DFT results

Within r²SCAN, Sr3CdSb2O9 (space group P-3m1) (remark: doubtful) is found to have a hole mass (harmonic mean over directions) of 0.880 m_e.

Within r2SCAN+D3(BJ), Ga3AlTeSe3 (space group P3m1) is found to have a hole mass (harmonic mean over directions) of 0.379 m_e.

fcc Ar was studied in HSE06+D3 (remark: doubtful: two programs disagree under rVV10), where its hole mass (harmonic mean over directions) equals 3.528 m_e.

Within N12, Na2SnBrI3 (space group I4mm) (at 6 GPa) (remark: doubtful: the k-mesh, or the interpolation on it, may be too coarse) is found to have a hole mass (harmonic mean over directions) of 0.141 m_e.

LiNaPb2Cl6 (space group R3) was studied in MS1, where its hole mass (harmonic mean over directions) equals 1.690 m_e.

IrLi4O4 (space group I4/m, no. 87) was studied in HISS (remark: not the ground state; doubtful), where its hole mass (harmonic mean over directions) equals 0.879 m_e.

SnGa2GeO7 (space group Cm, no. 8) (constrained to the In2SnGeO7 lattice) was studied in mBJ (remark: doubtful), where its hole mass (harmonic mean over directions) equals 2.683 m_e.

C4H12Si (space group Pnma) (at 2 GPa) was studied in rVV10, where its hole mass (harmonic mean over directions) equals 1.627 m_e.